Compound, Symmetry, Theory, Result, lab value
WC-type VN, -, r²SCAN, degree of elongation of the equilibrium particle shape 1.08; ECS flatness 1; weighted surface energy of the Wulff shape 3.34 J/m^2; 5 nm particle formation energy -1.135 eV/atom; sphericity (Wulff construction) 0.97; A({0001})/A_total from the Wulff construction 1.2 %, -
Nb2Te3, No. 12, r²SCAN, degree of elongation of the equilibrium particle shape 1.05; ECS flatness 8.417; percentage of total facet area from the dominant form in the equilibrium morphology 81 %, -
Sr2Cd6Sn3, P-62m, r²SCAN+rVV10, degree of elongation of the equilibrium particle shape 1.08; ECS flatness 1; percentage of total facet area from the dominant form in the equilibrium morphology 53 %; weighted surface energy of the Wulff shape 0.747 J/m^2; 5 nm particle formation energy -0.200 eV/atom; sphericity (Wulff construction) 0.95, -
Sr2Ag3In, No. 8, r²SCAN+rVV10, degree of elongation of the equilibrium particle shape 1.13; ECS flatness 1.1; percentage of total facet area from the dominant form in the equilibrium morphology 19 %; weighted surface energy of the Wulff shape 0.788 J/m^2; 5 nm particle formation energy -0.162 eV/atom; sphericity (Wulff construction) 0.94, -
SrFeIrO6, P312, r²SCAN, degree of elongation of the equilibrium particle shape 1; ECS flatness 1.06; weighted surface energy of the Wulff shape 0.77 J/m^2; 5 nm particle formation energy -1.501 eV/atom, -
Ba4In2O, No. 141, r²SCAN+rVV10, degree of elongation of the equilibrium particle shape 1.11; ECS flatness 1; percentage of total facet area from the dominant form in the equilibrium morphology 38 %; weighted surface energy of the Wulff shape 0.62 J/m^2; 5 nm particle formation energy -1.033 eV/atom; sphericity (Wulff construction) 0.96, -
HfGeO4, No. 88, r²SCAN, degree of elongation of the equilibrium particle shape 1; ECS flatness 1.29; percentage of total facet area from the dominant form in the equilibrium morphology 22 %; weighted surface energy of the Wulff shape 1.52 J/m^2; 5 nm particle formation energy -2.703 eV/atom; sphericity (Wulff construction) 0.942, -
NaYSe2, No. 166, r²SCAN+rVV10, degree of elongation of the equilibrium particle shape 1; ECS flatness 1.172; percentage of total facet area from the dominant form in the equilibrium morphology 81 %; weighted surface energy of the Wulff shape 0.56 J/m^2; 5 nm particle formation energy -1.869 eV/atom; sphericity (Wulff construction) 0.84, -
Tl3GeTe3, No. 2, r²SCAN+rVV10, degree of elongation of the equilibrium particle shape 1.03; ECS flatness 1.079; percentage of total facet area from the dominant form in the equilibrium morphology 19 %; weighted surface energy of the Wulff shape 0.26 J/m^2; 5 nm particle formation energy -0.211 eV/atom; sphericity (Wulff construction) 0.92, -
C40 HfSn2, -, r²SCAN+rVV10, degree of elongation of the equilibrium particle shape 1.12; ECS flatness 1; percentage of total facet area from the dominant form in the equilibrium morphology 44 %; weighted surface energy of the Wulff shape 1.38 J/m^2; 5 nm particle formation energy -0.090 eV/atom; sphericity (Wulff construction) 0.97, -
Mo3NiB3, Cmcm, r²SCAN, degree of elongation of the equilibrium particle shape 1.01; ECS flatness 1.03; percentage of total facet area from the dominant form in the equilibrium morphology 24 %; weighted surface energy of the Wulff shape 3.163 J/m^2; 5 nm particle formation energy -0.257 eV/atom; sphericity (Wulff construction) 0.95, -
AuTi5N4, No. 166, r²SCAN, degree of elongation of the equilibrium particle shape 1.02; ECS flatness 1; percentage of total facet area from the dominant form in the equilibrium morphology 86.3 %; weighted surface energy of the Wulff shape 1.50 J/m^2; 5 nm particle formation energy -1.497 eV/atom; sphericity (Wulff construction) 0.84, -
Mg3Pd4Si, No. 139, r²SCAN+rVV10, degree of elongation of the equilibrium particle shape 1.02; ECS flatness 1; weighted surface energy of the Wulff shape 1.366 J/m^2; 5 nm particle formation energy -0.506 eV/atom; sphericity (Wulff construction) 0.93, -
zincblende InAs, -, r²SCAN+rVV10, degree of elongation of the equilibrium particle shape 1; ECS flatness 1; percentage of total facet area from the dominant form in the equilibrium morphology 96 %; weighted surface energy of the Wulff shape 0.701 J/m^2; 5 nm particle formation energy -0.199 eV/atom; sphericity (Wulff construction) 0.92, "surface energy = 0.43 J/m² (single crystal, (110) face, indentation)"
Cu2InGaTe4, No. 82, r²SCAN+rVV10, degree of elongation of the equilibrium particle shape 1.12; ECS flatness 1; percentage of total facet area from the dominant form in the equilibrium morphology 51 %; weighted surface energy of the Wulff shape 0.51 J/m^2; 5 nm particle formation energy -0.205 eV/atom; sphericity (Wulff construction) 0.92, -